[AM05] Ta2NbCN2 (Amm2): average DOS within approximately ±0.2 eV of the Fermi level = 0.238 states/eV per atom
[RPBE] TaWC2 (Pmm2), -1% biaxial strain in the (001) plane: average DOS within approximately ±0.2 eV of the Fermi level = 0.605 states/eV per atom, mean Fermi velocity ⟨v_F⟩ = 3.661 10⁵ m/s
[DFT-PBE] trigonal TaWNb intermetallic (#156): average DOS within approximately ±0.2 eV of the Fermi level = 0.979 states/eV per atom, mean Fermi velocity ⟨v_F⟩ = 4.975 10⁵ m/s
[DFT-PBEsol] cubic tantalum germanide (TaGe) (#216): average DOS within approximately ±0.2 eV of the Fermi level = 0.818 states/eV per atom, mean Fermi velocity ⟨v_F⟩ = 3.878 10⁵ m/s
[DFT-r2SCAN] monoclinic gold gallium telluride (AuGaTe2) (#12): average DOS within approximately ±0.2 eV of the Fermi level = 0.466 states/eV per atom, mean Fermi velocity ⟨v_F⟩ = 8.439 10⁵ m/s
[LAK] tetragonal TiAgPt2 intermetallic (#123): average DOS within approximately ±0.2 eV of the Fermi level = 0.702 states/eV per atom, mean Fermi velocity ⟨v_F⟩ = 3.015 10⁵ m/s, spin polarization around the Fermi energy = 71.73 %, maximum site-projected spin moment = 0.816 μB
[DFT-PBE] Ni2AlAs (Pmc21): average DOS within approximately ±0.2 eV of the Fermi level = 0.347 states/eV per atom
[PBE+SOC] tetragonal Sn3Al intermetallic (#123): average DOS within approximately ±0.2 eV of the Fermi level = 0.529 states/eV per atom